DFT results

compound, space group, case, method, remark, result, observed
Sn₅Si₆, C2/c, at 6 GPa, DFT (PBEsol), -, lattice parameter a 8.842 Å; unit-cell parameter b 8.493 Å; c-axis lattice parameter 11.69 Å; density ρ 5.829 g/cc; average nearest-neighbor distance 2.539 Å, -
2H-NbLiS₂, -, "-3.6% uniaxial strain along [11-20], other dimensions held", DFT (PBEsol), without LO-TO splitting, maximum zone-center phonon frequency (no LO-TO splitting) 489 cm^-1, -
lead(II) telluride (PbTe), Fm3̄m, -, GW (G0W0 from PBE), -, calculated lowest direct band-gap energy E_dir 1.004 eV, "smallest direct gap = 0.32 eV (rocksalt, 300 K, direct)"
PdFe₇, Cmmm, +2% uniaxial strain along [100], CHGNet 0.3.0 (machine-learned potential), -, "energy relative to the unstrained structure 0.477 meV per atom; uniaxial stress (+ tensile, − compressive) 0.617 GPa", -